- Ge–H bond of the SiGe model cluster GeH(SiH3)2–H oxidized by aqueous H2O2 in the presence of F⁻, 3 further explicit waters, etchant at 1 mol/L, its parts already together, one-step oxidation: LC-ωPBE-D3(BJ)/SMD//B3LYP-D4 (remark: this method missed its lab check) Gibbs energy change ΔG for forming the prereaction complex from the separated reactants at 25 °C 20.9 kJ mol⁻¹, transition-state Gibbs free energy relative to separated reactants, Ge-O and H-O formation, Ge-H and O-O cleavage and H transfer at 25 °C 187.4 kJ mol⁻¹, Gibbs free energy of the product complex relative to the separated reactants at 25 °C -328.7 kJ mol⁻¹
- aqueous-phase HF2⁻ attack cleaving the Ge–N linkage of the GeF3-NHGe(OH)3 cluster representing an oxidized germanium nitride surface, 3 further explicit waters, etchant at 1 mol/L, associative path: ωB97M-V/SMD//B3LYP-D4 (remark: this method missed its lab check) Gibbs energy change ΔG for forming the prereaction complex from the separated reactants at 25 °C 11.9 kJ mol⁻¹, free energy of the Ge–O bond-forming transition state TS1 relative to the isolated reactants at 25 °C 12.9 kJ mol⁻¹, free-energy difference at 25 °C (first intermediate, an adduct, minus separated reactants) -24.1 kJ mol⁻¹, relative free energy at 25 °C of the adduct formed as the second intermediate, with the sum of the isolated reactants set to zero -21.6 kJ mol⁻¹, Gibbs free energy of TS3 (2 H transfers) relative to the separated reactants at 25 °C -20.2 kJ mol⁻¹, Gibbs energy ΔG at 25 °C of the third intermediate (an adduct) referenced to infinitely separated reactants -33.1 kJ mol⁻¹
- scission of the Si-N bond of Si(NH2)F2-N(SiH3)2 (a Si3N4 model cluster) by H2F3⁻ in aqueous solution, 3 further explicit waters, etchant at 1 mol/L, associative path: PBE0-D3(BJ)/SMD//B3LYP-D4 (remark: this method missed its lab check) Gibbs energy change ΔG for forming the prereaction complex from the separated reactants at 25 °C 27.8 kJ mol⁻¹, Gibbs energy of activation for TS1 measured from the separated reactants (Si-F formation and H transfer, 25 °C) 38.4 kJ mol⁻¹, free-energy difference at 25 °C (first intermediate, an adduct, minus separated reactants) -4.8 kJ mol⁻¹, relative free energy at 25 °C of the adduct formed as the second intermediate, with the sum of the isolated reactants set to zero -28.3 kJ mol⁻¹, free energy of the third transition state (Si–F bond forming, hydrogen transfer) with respect to the isolated reactants at 25 °C -8.1 kJ mol⁻¹, Gibbs energy ΔG at 25 °C of the third intermediate (an adduct) referenced to infinitely separated reactants -58.5 kJ mol⁻¹
- In-O bond breaking by F⁻(aq) in In2O3 modeled as an In(OH)2(H2O)-OIn(OH)2(H2O) cluster, 3 further explicit waters, etchant at 1 mol/L, a path on which the metal first binds the new group: r²SCAN-D4/SMD//B3LYP-D4 (remark: this method missed its lab check; includes the metal's uptake of water; the metal may hold too few waters; forms with a further bridge, which can be much lower, were left out) Gibbs energy change ΔG for forming the prereaction complex from the separated reactants at 25 °C -52.4 kJ mol⁻¹, free energy of the In–F bond-forming transition state TS1 relative to the isolated reactants at 25 °C -23.6 kJ mol⁻¹, Gibbs free energy change from the separated reactants to the bond-intact intermediate bearing a new non-water ligand on the metal center at 25 °C -57.9 kJ mol⁻¹, ΔG of TS2 vs. separated reactants (In–O cleavage, 25 °C) -22.8 kJ mol⁻¹, Gibbs free energy of the product complex relative to the separated reactants at 25 °C -31.7 kJ mol⁻¹
- the aqueous cleavage of the Si-O bond of SiF3-OAl(OH)3⁻ (a cluster model of a silicate of Al) by HF, 3 further explicit waters, etchant at 1 mol/L, associative path: r²SCAN-D4/SMD//B3LYP-D4 (remark: this method missed its lab check; includes the metal's uptake of water; the metal may hold too few waters; forms with a further bridge, which can be much lower, were left out) Gibbs energy change ΔG for forming the prereaction complex from the separated reactants at 25 °C -5.4 kJ mol⁻¹, free energy of the Si–F bond-forming transition state TS1 relative to the isolated reactants at 25 °C 11.4 kJ mol⁻¹, free-energy difference at 25 °C (first intermediate, an adduct, minus separated reactants) -16.2 kJ mol⁻¹, free energy at 25 °C of the second activated complex (2 hydrogen transfers) relative to the sum of the individual reactant free energies -6.9 kJ mol⁻¹, relative free energy at 25 °C of the adduct formed as the second intermediate, with the sum of the isolated reactants set to zero -9.3 kJ mol⁻¹, ΔG(TS3, Si–O formation) vs. separated reactants at 25 °C 4.6 kJ mol⁻¹
- the aqueous cleavage of the Si-N bond of Si(OH)3-NHSiH3 (a cluster model of silicon nitride) by OH⁻, 6 further explicit waters, etchant at 1 mol/L, associative path: r²SCAN-D4/SMD//B3LYP-D4 (remark: this method missed its lab check) Gibbs energy change ΔG for forming the prereaction complex from the separated reactants at 25 °C -25.1 kJ mol⁻¹, ΔG‡(TS1) relative to separated reactants (Si–O formation + 2 H transfers, 25 °C) 37.0 kJ mol⁻¹, free-energy difference at 25 °C (first intermediate, an adduct, minus separated reactants) 15.1 kJ mol⁻¹, free energy at 25 °C of the second activated complex (2 hydrogen transfers) relative to the sum of the individual reactant free energies 30.8 kJ mol⁻¹, relative free energy at 25 °C of the adduct formed as the second intermediate, with the sum of the isolated reactants set to zero 10.6 kJ mol⁻¹, Gibbs free energy of the product complex relative to the separated reactants at 25 °C -53.0 kJ mol⁻¹
- Si–N bond cleavage in Si(OH)3-NHSi(OH)3 (a silicon nitride cluster model) by HF2⁻ with NH4⁺ in aqueous solution, 3 further explicit waters, etchant at 1 mol/L, its parts already together, associative path: ωB97M-V/C-PCM//B3LYP-D4 (remark: this method missed its lab check) Gibbs energy change ΔG for forming the prereaction complex from the separated reactants at 25 °C 1.3 kJ mol⁻¹, free energy of the Si–F bond-forming transition state TS1 relative to the isolated reactants at 25 °C 57.5 kJ mol⁻¹, free-energy difference at 25 °C (first intermediate, an adduct, minus separated reactants) 22.8 kJ mol⁻¹, Gibbs energy ΔG of transition state 2 (transfer of hydrogen) relative to the infinitely separated reactants at 25 °C 46.5 kJ mol⁻¹, relative free energy at 25 °C of the adduct formed as the second intermediate, with the sum of the isolated reactants set to zero -7.5 kJ mol⁻¹, Gibbs free energy change from the isolated reactants to transition state 3 (silicon–nitrogen bond scission) at 25 °C -4.2 kJ mol⁻¹
- the aqueous cleavage of the Si-O bond of Si(OH)3-OH by H3PO4, 4 further explicit waters, etchant at 1 mol/L, associative path: ωB97M-V/SMD//B3LYP-D4 (remark: this method missed its lab check) Gibbs energy change ΔG for forming the prereaction complex from the separated reactants at 25 °C 10.1 kJ mol⁻¹, free energy of the Si–O bond-forming transition state TS1 relative to the isolated reactants at 25 °C 65.5 kJ mol⁻¹, free-energy difference at 25 °C (first intermediate, an adduct, minus separated reactants) 55.5 kJ mol⁻¹, Gibbs energy ΔG of transition state 2 (transfer of hydrogen) relative to the infinitely separated reactants at 25 °C 67.5 kJ mol⁻¹, relative free energy at 25 °C of the adduct formed as the second intermediate, with the sum of the isolated reactants set to zero 57.2 kJ mol⁻¹, Gibbs energy ΔG at 25 °C of the third intermediate (an adduct) referenced to infinitely separated reactants 45.8 kJ mol⁻¹
- the aqueous oxidation of the Si-Si bond of SiF3-SiH3 (a cluster model of silicon) by H2O2 with F⁻, 3 further explicit waters, etchant at 1 mol/L, its parts already together, multistep oxidation: ωB97M-V/C-PCM//B3LYP-D4 (remark: this method missed its lab check) Gibbs energy change ΔG for forming the prereaction complex from the separated reactants at 25 °C 23.5 kJ mol⁻¹, free-energy difference at 25 °C (first intermediate, an adduct, minus separated reactants) -29.1 kJ mol⁻¹, relative free energy at 25 °C of the adduct formed as the second intermediate, with the sum of the isolated reactants set to zero 21.2 kJ mol⁻¹, third-transition-state Gibbs energy measured from the separated reactants, for formation of the Si-O bond, breaking of the Si-Si and O-O bonds and transfer of H, 25 °C 38.7 kJ mol⁻¹, Gibbs free energy of the product complex relative to the separated reactants at 25 °C -577.3 kJ mol⁻¹
- Ge-Ge bond cleavage by HF in the germanium cluster model GeH2(GeH3)-GeH3 in water, 2 further explicit waters, etchant at 1 mol/L, direct path with no adduct: ωB97M-V/SMD//B3LYP-D4 (remark: this method missed its lab check) Gibbs energy change ΔG for forming the prereaction complex from the separated reactants at 25 °C 25.7 kJ mol⁻¹, Gibbs energy at 25 °C of the activated complex (forming Ge···F, breaking Ge···Ge, transfer of 3 H) minus that of the isolated reactants 173.1 kJ mol⁻¹, Gibbs free energy of the product complex relative to the separated reactants at 25 °C 27.8 kJ mol⁻¹
- In–N bond cleavage in In(OH)F(H2O)-NHIn(OH)2(H2O) (a cluster model of InN) by H3PO4 in aqueous solution, 3 further explicit waters, etchant at 1 mol/L, a path on which the metal first binds the new group: PBE0-D3(BJ)/SMD//B3LYP-D4 (remark: this method missed its lab check; includes the metal's uptake of water; the metal may hold too few waters; forms with a further bridge, which can be much lower, were left out) Gibbs energy change ΔG for forming the prereaction complex from the separated reactants at 25 °C -73.2 kJ mol⁻¹, free energy of the In–O bond-forming transition state TS1 relative to the isolated reactants at 25 °C -47.2 kJ mol⁻¹, Gibbs free energy change from the separated reactants to the bond-intact intermediate bearing a new non-water ligand on the metal center at 25 °C -85.3 kJ mol⁻¹, ΔG_TS2 (In-N breaking + H transfer, T = 25 °C, relative to the free reactants) -12.4 kJ mol⁻¹, Gibbs free energy of the product complex relative to the separated reactants at 25 °C -103.8 kJ mol⁻¹
- the aqueous oxidation of the Si-H bond of Si(SiH3)(OH)2-H (a cluster model of silicon) by ClO⁻, 3 further explicit waters, etchant at 1 mol/L, multistep oxidation: DLPNO-CCSD(T)/CBS//B3LYP-D4 plus ωB97M-V/SMD solvation (remark: this method missed its lab check) Gibbs energy change ΔG for forming the prereaction complex from the separated reactants at 25 °C 16.9 kJ mol⁻¹, free energy of the Si–O bond-forming transition state TS1 relative to the isolated reactants at 25 °C 36.1 kJ mol⁻¹, Gibbs free energy change for forming the intermediate adduct from the separated reactants at 25 °C 30.4 kJ mol⁻¹, relative free energy of the second TS (reference: separated reactants), H–O bond forming as the Si–H and O–Cl bonds break, 25 °C 63.2 kJ mol⁻¹, Gibbs free energy of the product complex relative to the separated reactants at 25 °C -424.6 kJ mol⁻¹